Pt₇SnSb₂ [I4/mmm] by DFT-r2SCAN -> length of lattice vector a 3.979 Å, unit-cell edge length c 22.87 Å, ρ 15.85 g/cc, mean NN distance 2.717 Å, minimum distance between any two atoms 2.683 Å
Co₄Zn [I4/m] by PBEsol+DMFT -> largest paramagnetic-state d-shell local moment at long times 0.818 μ_B, largest unscreened (instantaneous) d-shell local moment 1.594 μ_B, m*/m_band 2.450
SrCu [Pnma], neutral vacancy on the copper sublattice (site 2 of 2), Cu-rich limit, 32-atom supercell by DFT-PBEsol -> formation enthalpy 0.3 eV
α-AgVO₃, (001) slab, 10.6 Å slab by DFT-r2SCAN -> VBM depth below vacuum 7.1 eV
Pt₃TeS₂Se₃ [Cm], two-dimensional structure, N = 3 layers by DFT-r2SCAN (remark: doubtful) -> VBM depth below vacuum 4.7 eV
Bi₄Se₃SCl₄ [Pm] by PET-OMat-S+D3(BJ) (machine-learned potential) -> bulk modulus B 25 GPa
SnGe₃ [Pmm2], (110) slab, 10.6 Å slab, dangling bonds saturated with H by r²SCAN+SOC -> theoretical Eg 1.0 eV
Nb₆MoCr [I4/mmm], antimony substituting for chromium, substitution level 1/4 by vdW-DF2 -> N(E) within ~0.4 eV of EF 1.062 states/eV per atom
YHfIr2 [Immm] by r²SCAN+SOC -> V/N 19 A^3/atom
FeCo₂Ga [Fm3̄m], (110) slab, 4.0 Å slab by MACE-MPA-0 (machine-learned potential) -> surface energy per unit area 2.0 J/m2
K2ZnGe2O6 [C2221] by r²SCANh -> theoretical width of the largest electronic gap close to EF 4.465 eV, theoretical energy gap between occupied and unoccupied states 4.465 eV
Sc₂HfSiO₇ [Cm], neutral vacancy on the oxygen sublattice (site 5 of 5), 44-atom simulation cell by DFT-HSE06 -> mean outward relaxation of the nearest neighbours around the defect -0.033 Å, maximum change in position of a host atom 0.155 Å
Ga₃AlAsSb₃ [P1] by DFT-r2SCAN -> theoretical energy gap between occupied and unoccupied states 0.147 eV
pyrite-type SnO₂ [Pa3̄], magnesium substituting for tin, substitution level 1/16 by DD-RSH-CAM -> net spin magnetisation per cell 2 μ_B
HfZr₃Se₆Te₂ [Cm] by r²SCAN+D3(BJ) -> length of lattice vector a 26.43 Å, lattice parameter b 3.829 Å, unit-cell edge length c 6.630 Å
Mg₃ZnGa₂P₂N₈ [P1] by DFT-HSE06 -> mean bond length at the Zn site for 4-fold coordination 2.037 Å
LaMn2B2 [Fmmm] by BLYP -> net magnetization 0.6 μB per atom
Cu₂MoBr₆ [R3̄] by HSE06+D3(BJ) -> net magnetization 0.2 μB per atom
La₂NiTiO₆ [P2₁/c], (010) slab, 11.1 Å slab by WC -> VBM depth below vacuum 4.8 eV
TaIrAl [P6̄2m] by DFT-PBEsol -> bulk modulus B 235 GPa
Hf₂Fe₃Sn [P6₃/mmc], neutral iron antisite on the tin site, 36-atom simulation cell by DFT-PBEsol -> N(E) within ~0.4 eV of EF 0.743 states/eV per atom, spin polarisation in the vicinity of the Fermi level -10.90 %, net spin magnetisation per cell 26.21 μ_B, maximum spin magnetic moment on a single atom 1.925 μ_B
Ni₈N [Fm3̄m], (111) slab, 12.3 Å slab by PBEsol+DMFT -> largest paramagnetic-state d-shell local moment at long times 0.766 μ_B, largest unscreened (instantaneous) d-shell local moment 1.069 μ_B, m*/m_band 2.546
Pd₂NiAu [R3̄m], (101̄0) slab, 4.0 Å slab by SevenNet-0 (machine-learned potential) -> surface energy per unit area 1.3 J/m2
Ga2BAs2Sb [Imm2], (100) surface, 7.8 Å film by DFT-r2SCAN -> CBM depth below vacuum 4.4 eV
Mg₂Cd₃S₄Se [Imm2] by DFT-PBEsol -> V/N 24 A^3/atom
LiBa5Nb4O15 [R-3m], neutral Nb vacancy (6-fold site), 25-atom cell by DFT-r2SCAN -> mean outward relaxation of the nearest neighbours around the defect 0.191 Å, maximum change in position of a host atom 0.225 Å
Ta₄NbC₄ [I4/m] by PBEsol+DMFT -> theoretical Eg 0.0 eV
Ca₂MnPd₃As₄ [P4̄m2], zirconium substituting for calcium, substitution level 1/8 by r²SCAN+rVV10 (remark: doubtful) -> net spin magnetisation per cell 16.3 μ_B
Ti₅Ga₂Sn [Fmmm], neutral tin antisite on the titanium site (site 3 of 3), 32-atom simulation cell by DFT-PBEsol -> mean outward relaxation of the nearest neighbours around the defect 0.036 Å, maximum change in position of a host atom 0.153 Å
Nb4Co3 [P6/mmm] by PET-OMat-S (machine-learned potential) -> V/N 15 A^3/atom
TlCoB₂O₆ [R3̄] by DFT-r2SCAN -> length of lattice vector a 4.692 Å, unit-cell edge length c 15.02 Å
ZrTi₂MoN₂ [P2/m] by DFT (LDA) -> N(E) within ~0.4 eV of EF 0.517 states/eV per atom